DFT results

| formula | symmetry | method | result |
|---|---|---|---|
| AlAgNa | #63 | r2SCAN | density 3.96 g/cm³; energy above competing phases 12 meV/atom; cohesive energy 2.58 eV/atom; states at Fermi level 0.27 per eV per atom |
| PbCaS2 | #141 | vdW-DF-cx | density 5.30 g/cm³; energy above competing phases 16 meV/atom |
| GaIrGe | #8 | r2SCAN | density 11.21 g/cm³; cohesive energy 4.96 eV/atom; states at Fermi level 0.35 per eV per atom |
| Ga3Y5 | #193 | r2SCAN | density 5.12 g/cm³; energy above competing phases 30 meV/atom; cohesive energy 4.22 eV/atom; states at Fermi level 0.90 per eV per atom |